Computed values

Crystal, Space group, Case, Functional, Remark, Result
Mn2Ga3, P4/m, -, r²SCAN, -, largest atomic moment 3.42 μB; magnetisation 0.00 T; size of the spin polarisation at Fermi level 0.00 %; lead of parallel spins over the best other order -84 meV per magnetic atom
Sc2RuTe2, I-42d, (101) slab, r²SCAN, -, surface energy 0.8 J/m2
Ba2Fe2SiO7, P21, -, r2SCAN+U, -, density 4.60 g/cm³; energy above competing phases 9 meV/atom
Ba4Ir2O9, P-3m1, (01-12) slab, r²SCAN, -, adsorption energy of whole H2 in r2SCAN -0.12 eV
NiAl5O9, Cc, (001) surface, r2SCAN+U, may be polar, surface energy 1.8 J/m2
τ4-FeAl3Si2, Pbcn, elements: metals, r²SCAN, -, energy of the cheapest swap of two unlike atoms 0.30 eV
Zr2O3, P-4m2, -, GGA-PBEsol, -, density 6.92 g/cm³; energy above competing phases -3 meV/atom; states at Fermi level 0.16 per eV per atom
HfGe2O6, C2/c, -, r2SCAN+rVV10, -, "density-of-states mass of the electrons 0.55 mₑ; density-of-states mass of the holes 4.64 mₑ; electrons' least distance to the next band, among the states near their edge 1.64 eV; electron mass in the lightest direction 0.42 mₑ; electron mass in the heaviest direction 0.85 mₑ; distance from the electrons' edge to the other spin's 0.00 eV"
Na2FeO4, Cmcm, (111) slab, r2SCAN+U+rVV10, -, surface energy 0.5 J/m2
Zr2N2Te, Immm, -, "r2SCAN, harmonic", -, "lowest optical phonon at Γ (negative if imaginary) by r2SCAN 32 cm⁻¹; highest phonon at Γ without the LO shift by r2SCAN 625 cm⁻¹; lowest phonon among the waves that double the cell (negative if imaginary) by r2SCAN -33 cm⁻¹; most imaginary phonon (negative, or 0 if there is none) by r2SCAN -33 cm⁻¹; top of the phonon spectrum by r2SCAN 751 cm⁻¹"
PtGa3Te, R-3m, -, r2SCAN+D4, -, volume 22 Å³/atom
spinel LiRh2O4, -, (100) slab, r²SCAN, -, surface energy 1.4 J/m2